## K2SrMnF6 (space group P21/c)
r2SCAN+U results
Mn magnetic moment: 4.28 μB